Calculated properties

compound; symmetry; system; functional; remark; theoretical bandgap [eV]
ordered Sn0.2Ge0.8Te; No. 139; -; HSE; -; 0.3
Sn3GeO8; Cm; -; GGA-PBEsol; -; 1.2
ordered In0.4Al0.6As; No. 160; under biaxial strain of +3% in the (0001) plane; HSEsol; -; 1.3
Pb2ZrTiO6; No. 225; -; PBE0; doubtful: the step to a band edge, which was taken from another method's bands, may not hold here; 4.5